Calculated properties

α-gallium(III) nitride, Be_Ga-Sc_Ga, spin magnetic moments of 1 and 0 μB in charge states 0 and -1, respectively by DD-r²SCAN -> generalized coordinate change ΔQ, charge states 0/-1 2.89 amu^½ Å, maximum displacement of any atom between the q = 0 and q = -1 geometries 0.44 Å
monoclinic hafnia, Sc_Hf-V_O, O site, CN = 4 (Hf), d_avg = 2.20 Å, M = 1 μB (q = 0), 0 μB (q = -1), metastable at q = 0 by DD-r²SCAN -> generalized coordinate change ΔQ, charge states 0/-1 2.79 amu^½ Å, maximum displacement of any atom between the q = 0 and q = -1 geometries 0.11 Å
corundum (aluminum oxide), Ga_Al-H_i, spin magnetic moments of 0 and 1 μB in charge states -1 and -2, respectively by HISS -> generalized coordinate change ΔQ, charge states -1/-2 2.31 amu^½ Å, maximum displacement of any atom between the q = -1 and q = -2 geometries 0.19 Å
BN (space group F-43m), Ni on B's site, net spin 3 μB at charge 0 and 2 μB at charge -1 by HISS -> generalized coordinate change ΔQ, charge states 0/-1 0.68 amu^½ Å, maximum displacement of any atom between the q = 0 and q = -1 geometries 0.09 Å
4H-SiC (space group P63mc), Si on C's site next to interstitial O, on the hexagonal site of C, net spin 0 μB at charge +2 and 1 μB at charge +1, in a metastable form at charge +1 by HISS (remark: one charge is never the lowest (negative U)) -> generalized coordinate change ΔQ, charge states +2/+1 4.07 amu^½ Å, maximum displacement of any atom between the q = +2 and q = +1 geometries 0.52 Å
periclase (magnesia), Sn_Mg, spin magnetic moments of 0 and 1 μB in charge states +2 and +1, respectively by r2SCAN (remark: one charge is never the lowest (negative U)) -> generalized coordinate change ΔQ, charge states +2/+1 1.31 amu^½ Å, maximum displacement of any atom between the q = +2 and q = +1 geometries 0.13 Å
wurtzite aluminum nitride, Be_Al-H_i, spin magnetic moments of 1 and 0 μB in charge states -1 and -2, respectively by DD-r²SCAN (remark: one charge is never the lowest (negative U); the pair isn't bound at some charges) -> generalized coordinate change ΔQ, charge states -1/-2 1.51 amu^½ Å, maximum displacement of any atom between the q = -1 and q = -2 geometries 0.33 Å